Calculated properties

r²SCAN with spin–orbit coupling gives Ca5Cu2Cd (I4/mcm) (r2SCAN structure) a ballistic-limit conductance per cross-sectional area, current crossing the (001) plane of 0.304 ×10¹⁵ S/m², a ballistic-limit conductance per cross-sectional area, current crossing the (100) plane of 0.369 ×10¹⁵ S/m², a ballistic-limit conductance per cross-sectional area, current crossing the (110) plane of 0.368 ×10¹⁵ S/m², a ballistic-limit conductance per cross-sectional area, current crossing the (101) plane of 0.355 ×10¹⁵ S/m² and a ballistic-limit conductance per cross-sectional area, current crossing the (111) plane of 0.365 ×10¹⁵ S/m².